Calculated properties

rev-vdW-DF2//r2SCAN+rVV10 gives the reaction Ru(chd)(CO)3 → Ru(chd)(CO)2* + CO (Ru(chd)(CO)3 = tricarbonyl(1,3-cyclohexadiene)ruthenium) at a full inhibitor layer of acetic acid (bound by AcOH + OH* → C2H3O2* + H2O; 0.7 per nm²) on SiOCH, modeled as methylated amorphous SiO2 with 2.8 Si-CH3 and 1.4 OH per nm² (1.45 nm² periodic slab model) (remark: not checked against measurements; an unconfirmed saddle; one patch of a glass that a learned potential made; the slab may have a lower form) a transition-state energy (relative to the separated reactants) of 1.02 eV, an activation barrier (from the adsorbed state) of 1.52 eV and a shift of the transition-state energy by the inhibitor (inhibited less uninhibited surface, each at its best site) of 0.07 eV.